crystal & system & theory & remark & result \\
\hline
α-cristobalite SiO$_{2}$(101) bearing 4.9 F per nm², subsequently dosed with 1.2 HF per nm² & recoil ejection of H2O from the surface, kick along the outward normal to the group H2O as a whole, which has no covalent bonds to the surface and whose O lies 0.46 Å below the highest atom, 1.63 nm² cell at 0 K, one trajectory after a recoil of 0.2623 eV & r2SCAN molecular dynamics & may be off, as the trajectory didn't conserve energy well & maximum slab-atom displacement d$_{max}$ as the H$_{2}$O clears the surface 0.57 Å \\
Si0.5Ge0.5(100)-(2×1), with one H on each dimer atom, then modified (added O: 1.6 per nm²) & recoil ejection of SiH from the surface, kick along the outward normal to the group SiH as a whole, which has 2 Si-Ge and 1 Si-O bonds to the surface and whose Si lies 1.36 Å below the highest atom, 1.22 nm² cell at 0 K, one trajectory after a recoil of 11.69 eV & r2SCAN molecular dynamics & - & maximum slab-atom displacement d$_{max}$ as the SiH clears the surface 1.43 Å \\